DFT results

We ran r²SCAN-D4/SMD//B3LYP-D4 on the aqueous cleavage of the Ti-O bond of Ti(OH)3-OTi(OH)3 (a cluster model of TiO2) by H2PO4⁻ (3 further explicit waters, etchant at 1 mol/L, a path on which the metal first binds the new group) (remark: this method missed its lab check; the metal has fewer neighbors than in many solids, so may react far more easily than its film; the metal may hold too few waters; ωB97M-V's barriers on metals are below measured ones; forms with a further bridge, which can be much lower, were left out) and found that its Δ‡G at 25 °C (greatest increase from the reactants or any preceding local minimum) is 51.9 kJ/mol and its log10 of the Eyring rate constant per bond (s⁻¹) at 25 °C and 1 M etchant is 3.7.
We ran DFT-HSE06 on nitrogen vacancy (V_N) in the vicinity of the SiO<sub>2</sub>/GaN(1-100) interface (4.4 Å into the GaN from interface 2, site bonded to 4 Ga) (remark: one site in one model; a metastable level; this method missed its lab check) and found that its (+2/+1) charge transition level above the VBM of amorphous SiO<sub>2</sub> is 1.60 eV and its CTL (+2/+1) depth below the a-SiO<sub>2</sub> CBM is 5.87 eV.
When Ti<sub>3</sub>P (space group P4<sub>2</sub>/n) is calculated with RPBE//rev-vdW-DF2 (remark: not checked against measurements), the ΔG<sub>f</sub> at T = 200 °C (harmonic, reference states: solid Ti, black P) is -0.826 eV/atom, the ΔG<sub>f</sub> at T = 300 °C (harmonic, reference states: solid Ti, black P) is -0.821 eV/atom and the ΔG<sub>f</sub> at T = 400 °C (harmonic, reference states: solid Ti, black P) is -0.816 eV/atom.
We ran PBEsol on r²SCAN+rVV10 geometries on rutile TiO<sub>2</sub> with 2 Ti replaced by Y and 1 oxygen vacancy in a supercell of 12 formula units (most stable of the configurations tested, unstressed P1 structure, axes as in ideal rutile with a ≤ b) (remark: not checked against measurements; the rutile cell can't hold a distortion that may lower it) and found that its average oxygen Born charge along a is -2.69 e, its mean Born effective charge Z*<sub>bb</sub> of O is -2.70 e and its avg. O Born effective charge (BEC, cc component) is -3.11 e.